formula, method, remark, static dielectric constant
amorphous Ge46S40Te14, r²SCAN, a learned potential made the glass, 19.1